formula & space group & case & functional & remark & result \\
\hline
gallium phosphide (GaP) & - & H interstitial, total magnetic moment 1 μB for q = 0 and 0 μB for q = -1, metastable configuration at q = 0 & DFT (r2SCAN) & one charge is never the lowest (negative U); other motions may carry the capture; the carrier changes its orbital on the way; such barriers missed their lab check, and real ones can be far lower & Marcus barrier for electron capture in charge state 0 0.52 eV \\
ordered ZnSe$_{0.25}$S$_{0.75}$ & P-43m & substitutional Ge impurity at the S site, ordered phase of the alloy & hybrid DFT (HSE06) & - & shortest Ge–S bond length, q = +4 2.45 angstrom; germanium displacement from the lattice site in the +4 charge state 1.77 angstrom; shortest Ge–Zn bond length, q = +1 2.50 angstrom; germanium displacement from the lattice site in the +1 charge state 0.14 angstrom; shortest Ge–Zn bond length, q = 0 2.46 angstrom; germanium displacement from the lattice site in the 0 charge state 0.00 angstrom \\